DFT results

FeIr<sub>2</sub>Pd in R3m, #160
functional: SOGGA
density of states within about 0.2 eV of the Fermi level: 1.123 states/eV per atom
mean Fermi velocity: 3.348 10⁵ m/s
spin polarisation near the Fermi level: 37.88 %
largest spin moment on one atom: 1.875 μB

BaSrPtSi, (11-20) film, about 11 Å thick (on the ordered crystal's own axes), with Ca for the outermost Ba
functional: PBEsol
density of states within about 0.2 eV of the Fermi level: 0.837 states/eV per atom

PoGa2Se4 in I4/m, (100) surface, 11.3 Å film
functional: r2SCAN
theoretical band gap: 1.21 eV

ZnMoN<sub>2</sub>(11-20) in P6<sub>3</sub>mc, #186, 7.2 Å film
functional: r2SCAN
mean distance to the nearest neighbour: 1.933 Å
distance between the film's outermost nuclei: 5.873 Å
shortest distance between two atoms: 1.827 Å

ordered Zn<sub>0.625</sub>Cd<sub>0.375</sub>S<sub>0.25</sub>Se<sub>0.5</sub>Te<sub>0.25</sub> in Cm, #8
functional: B3LYP
remark: doubtful: it includes the strain energy of another functional's geometry
energy of mixing from Cd4SSe2Te and Zn4SSe2Te in the Amm2 structure: 17.85 meV/atom

ordered MgZr<sub>0.5</sub>Ti<sub>0.5</sub>O<sub>3</sub> in R3, #146
functional: rigid-ion Morse (force field)
elastic Debye temperature: 716.6 K

Hf<sub>3</sub>Mn<sub>2</sub>Pd(110) in P4/mmm, #123, 4.5 Å film
functional: HSE06
density of states within about 0.2 eV of the Fermi level: 0.419 states/eV per atom
spin polarisation near the Fermi level: 22.79 %
largest spin moment on one atom: 3.785 μB

ordered Zr<sub>0.5</sub>Ti<sub>0.5</sub>PtPd<sub>2</sub> in P4/mmm, #123
functional: EAM (force field)
volume: 16.4 Å³/atom

Ga<sub>4</sub>Al<sub>2</sub>N<sub>5</sub>P in R3, #146, point defect As<sub>N</sub> (site 3 of 3), 1 in 10
functional: r2SCAN+rVV10
remark: doubtful: it includes the strain energy of another functional's geometry
substitution energy: 2.84 eV

Cd<sub>2</sub>HgS<sub>2</sub>Se(100) in Cmc2<sub>1</sub>, #36, 12.6 Å film
functional: HISS
electron affinity: 4.27 eV

copper sulfate (CuSO<sub>4</sub>), point defect Cl<sub>O</sub> (1-fold site) in a sheet, 1 in 16
functional: PBEsol
remark: not the ground state
substitution energy: 0.90 eV

PtIn<sub>5</sub> in I4/mcm, #140
functional: PET-MAD-S 1.6 (machine-learned potential)
lowest optical phonon at the zone centre (negative if imaginary): 33.22 cm⁻¹

Ru<sub>2</sub>NiAgAl<sub>6</sub> in C2, #5, point defect Zn<sub>Al</sub> (site 4 of 6), 1 in 18
functional: r2SCAN
density of states within about 0.4 eV of the Fermi level: 0.221 states/eV per atom

Ti2NbGe2 in P4/mbm, (100) surface, 10.2 Å film
functional: HSEsol
theoretical band gap: 0.00 eV

PbAl<sub>2</sub>ZrO<sub>6</sub>(11-20) in P-3m1, #164, 5.2 Å film
functional: HSE06
electron affinity: 2.33 eV

Sn<sub>3</sub>S<sub>4</sub>Se<sub>2</sub>, neutral point defect Se<sub>Sn</sub> (next to 5 S and 1 Se) in a sheet, 27-atom cell
functional: LDA
electron affinity: 5.35 eV

NiPdZn<sub>10</sub> in Imm2, #44
functional: LDA
remark: doubtful: it includes the strain energy of another functional's geometry
energy of mixing from PdZn5 and NiZn5 in the P-62m structure: 1.761 meV/atom

VIn<sub>2</sub>Ga<sub>2</sub> in Fmmm, #69
functional: MACE-MPA-0 (machine-learned potential)
transverse speed of sound in a polycrystal: 2.417 km/s
elastic Debye temperature: 285.4 K

Sc<sub>5</sub>BiTe<sub>4</sub>(010) in Immm, #71, 8.8 Å film
functional: PBEsol
surface energy: 0.44 J/m2

cubic Laves phase ScIr<sub>2</sub>, neutral point defect Ir<sub>Sc</sub>, 24-atom cell, Ir-rich
functional: PBEsol
formation energy: 1.55 eV

ordered In<sub>0.5</sub>Ga<sub>0.5</sub>As in Pmm2, #25, point defect S<sub>As</sub> (next to 3 Ga and 1 In), 1 in 12
functional: HSE06
remark: doubtful
substitution energy: 0.49 eV

HfV<sub>3</sub> in Fm-3m, #225
functional: r2SCAN
remark: doubtful
transverse speed of sound in a polycrystal: 1.266 km/s
elastic Debye temperature: 173.2 K

ordered Cd<sub>0.8</sub>Zn<sub>0.2</sub>Se<sub>0.2</sub>Te<sub>0.8</sub> in I-4m2, #119
functional: Stillinger-Weber (force field)
lowest optical phonon at the zone centre (negative if imaginary): 40.40 cm⁻¹

SrSc4Ni5 in P4/mmm, (110) surface, 4.5 Å film
functional: WC
density of states within about 0.2 eV of the Fermi level: 0.752 states/eV per atom

Ti<sub>2</sub>FePt(110) in P4/mmm, #123, 4.0 Å film
functional: mBEEF
remark: doubtful: it includes the strain energy of another functional's geometry
surface energy: 2.12 J/m2

HfLi3AuHg in P3m1
functional: HSE06
remark: doubtful: the cell and its end members may not have kept one structure
energy of mixing from HfAu4Hg and HfLi4Hg in the C2/m structure: -238.4 meV/atom

ScTa2Ru in Immm, (010) surface, 6.7 Å film
functional: HISS
theoretical band gap: 0.00 eV

MgSbSe2I in C2/m, (100) surface, 19.8 Å film
functional: HSEsol
remark: doubtful: it includes the strain energy of another functional's geometry
surface energy: 0.20 J/m2

ordered Mg<sub>0.5</sub>Cd<sub>0.25</sub>Zn<sub>0.25</sub>O in I-42m, #121, point defect Cu<sub>Cd</sub>, 1 in 8
functional: r2SCAN
remark: doubtful: the run may have ended in a false, metastable or unconverged electronic or spin state
largest spin moment on one atom: 0.632 μB

ScInAlN3 in P3m1
functional: HSEsol
theoretical widest gap near the Fermi level: 1.971 eV
theoretical gap between filled and empty levels: 1.971 eV

BaIr<sub>2</sub>B<sub>2</sub>(101) in I4/mmm, #139, 11.1 Å film
functional: r2SCAN
density of states within about 0.2 eV of the Fermi level: 0.429 states/eV per atom

In<sub>2</sub>B<sub>2</sub>As<sub>3</sub>Sb(010) in Cm, #8, 7.4 Å film
functional: MACE-MPA-0 (machine-learned potential)
surface energy: 0.28 J/m2